Computed values

According to optPBE-vdW, a neutral B-on-Ga antisite (site 1 of 2) in Ga$_2$Al$_2$BAs$_5$ (R3m) (cell size N$_{atoms}$ = 40) has a computed energy separation between the highest filled and lowest empty states of 0.181 eV.
At the BEEF-vdW level, Pb substituting for In (site 1 of 2) in Sc2In3AlN6 (P2/m) (1 in 6) shows a computed energy separation between the highest filled and lowest empty states of 0.000 eV.
At the HSE06 level, Zn-site Ga (site 1 of 2) in ordered Cd$_{0.75}$Zn$_{0.25}$S (P3m1) (substituted fraction x = 1/6) shows a computed energy separation between the highest filled and lowest empty states of 0.000 eV.
According to HSE06, B substituting for C in HgCoC4N4S4 (I-4) (25% B) has a computed energy separation between the highest filled and lowest empty states of 1.412 eV, a net spin magnetization integrated over the cell of 4 μ_B and a largest local magnetic moment (spin contribution) of 2.844 μ_B.
According to PBEsol, Ru-site Mg in SrRu$_2$O$_6$ (P-31m) (doped with 16.7% magnesium) has a computed energy separation between the highest filled and lowest empty states of 0.000 eV.
At the r²SCAN+rVV10 level, Pb3Sn3SeTe5 (P2/m) shows a computed energy separation between the highest filled and lowest empty states of 0.000 eV.
At the PBEsol level, Cd substituting for Tl in KTl2TaSe4 (I-42m) (12.5% Cd) shows a computed energy separation between the highest filled and lowest empty states of 0.035 eV.
At the PBE0 level, niobium arsenide (NbAs) (I4$_1$md) shows a computed energy separation between the highest filled and lowest empty states of 0.128 eV.
At the r²SCAN+SOC level, As-site Sn in In$_3$GaP$_2$As$_2$ (Fmm2) (substituted fraction x = 1/8) shows a computed energy separation between the highest filled and lowest empty states of 0.000 eV.
According to HSE06+D3(BJ), Sn-site Sb (next to 4 S and 2 Se) in HfSnS$_2$Se$_2$ (C2/m) (substituted fraction x = 1/4) (remark: doubtful: the cell isn't fully relaxed) has a computed energy separation between the highest filled and lowest empty states of 0.000 eV, a net spin magnetization integrated over the cell of 0.500 μ_B and a largest local magnetic moment (spin contribution) of 0.100 μ_B.
At the r²SCAN+D3(BJ)-ATM level, Zn$_4$In$_4$PO$_9$ (R3m) (middle one of the dopant pairs) (remark: doubtful) shows a computed energy separation between the highest filled and lowest empty states of 0.121 eV.
At the PBEsol level, Ir substituting for W in WO3 (Pm-3m) (1 in 8) (remark: doubtful: the moment doesn't fit the electron count, so bands are partly filled on this k-mesh) shows a computed energy separation between the highest filled and lowest empty states of 0.000 eV.
According to SOGGA, ordered Si$_{0.5}$Ge$_{0.25}$Sn$_{0.25}$ (P2/m) has a computed energy separation between the highest filled and lowest empty states of 0.000 eV.
According to PBEsol, Si-site P (site 3 of 8) in ordered Ge$_{0.125}$Si$_{0.875}$ (P-4m2) (doped with 3.57% phosphorus) has a computed energy separation between the highest filled and lowest empty states of 0.000 eV.
At the LDA level, a neutral K-on-Rb antisite in RbKCd$_2$As$_2$ (P-3m1) (cell size N$_{atoms}$ = 24) shows a computed energy separation between the highest filled and lowest empty states of 0.000 eV.
At the PBEsol level, O-site Se (site 1 of 3) in MnZn$_2$O$_3$ (Cc) (substituted fraction x = 1/18) (remark: doubtful: it relaxed to a cell whose proportions differ from the given one's by over 8%) shows a computed energy separation between the highest filled and lowest empty states of 0.000 eV.
At the PBEsol level, Se-site N in AgIn$_5$S$_4$Se$_4$ (P-42m) (substituted fraction x = 1/8) (remark: doubtful: the cell isn't fully relaxed) shows a computed energy separation between the highest filled and lowest empty states of 0.000 eV.
At the SOGGA level, Cu2HgSnS4 (I-42m) shows a computed energy separation between the highest filled and lowest empty states of 0.000 eV.
According to GFN1-xTB (tight binding), Ge7Si (Pm) has a computed energy separation between the highest filled and lowest empty states of 0.000 eV.
At the HSE06 level, Si-site Re (site 2 of 3) in orthorhombic barium disilicide (substituted fraction x = 1/16) (remark: doubtful: the moment doesn't fit the electron count, so bands are partly filled on this k-mesh) shows a computed energy separation between the highest filled and lowest empty states of 0.000 eV, a net spin magnetization integrated over the cell of 1.5 μ_B and a largest local magnetic moment (spin contribution) of 1.044 μ_B.
At the DD-RSH-CAM level, a neutral F interstitial in GaAl4N5 (Cm) (50-atom cell) shows a computed energy separation between the highest filled and lowest empty states of 0.000 eV and a largest local magnetic moment (spin contribution) of 0.186 μ_B.
According to r2SCAN, a neutral Ge vacancy (site 6 of 7) in Ge11Si (R3) (48-atom cell) has a computed energy separation between the highest filled and lowest empty states of 0.000 eV.
At the SCAN0 level, a neutral H interstitial in LaNiO6At (P312) (27-atom cell) shows a computed energy separation between the highest filled and lowest empty states of 1.920 eV and a net spin magnetization integrated over the cell of 1 μ_B.
At the PBEsol0 level, a neutral Al vacancy (site 1 of 2) in Ga2Al4P3Sb3 (P-4m2) (24-atom cell) (remark: doubtful: the moment doesn't fit the electron count, so bands are partly filled on this k-mesh) shows a computed energy separation between the highest filled and lowest empty states of 0.000 eV, a net spin magnetization integrated over the cell of 1.25 μ_B and a largest local magnetic moment (spin contribution) of 0.162 μ_B.
At the LDA level, In4Ga3As6Sb (Cm) shows a computed energy separation between the highest filled and lowest empty states of 0.000 eV.
According to LC-ωPBE, Co substituting for Sn in rock-salt SnTe (Fm-3m) (1 in 16) (remark: doubtful: the cells may differ in a second way, such as a distortion that only some of them made, so their differences needn't come from the stated change) has a computed energy separation between the highest filled and lowest empty states of 4.678 eV.
At the M06-SX level, Hg$_7$Se$_3$Te$_4$ (Cm) shows a computed energy separation between the highest filled and lowest empty states of 0.089 eV.
According to HSE06, Zn-site Sb in Ba$_2$ZnO$_3$ (C2/c) (substituted fraction x = 1/4) (remark: doubtful: a missing or small moment may come from starting with too little spin, or none) has a computed energy separation between the highest filled and lowest empty states of 0.000 eV.
At the HSE06 level, P substituting for S in RaSrS2 (R-3m) (1 in 14) shows a computed energy separation between the highest filled and lowest empty states of 1.201 eV, a net spin magnetization integrated over the cell of 1 μ_B and a largest local magnetic moment (spin contribution) of 0.323 μ_B.
According to HSE06, Pt substituting for Cu in 3R β-CuCNS (R3m) (1 in 8) (remark: doubtful: a missing or small moment may come from starting with too little spin, or none) has a computed energy separation between the highest filled and lowest empty states of 0.000 eV.
According to DSH, S-site N (site 1 of 2) in YCuS$_2$ (P2$_1$2$_1$2$_1$) (substituted fraction x = 1/16) has a computed energy separation between the highest filled and lowest empty states of 1.916 eV, a net spin magnetization integrated over the cell of 1 μ_B and a largest local magnetic moment (spin contribution) of 0.800 μ_B.
According to HSE06, Sb-site Ge (site 5 of 6) in ordered In$_{0.5}$Ga$_{0.5}$Sb (Pm) (substituted fraction x = 1/12) has a computed energy separation between the highest filled and lowest empty states of 0.000 eV.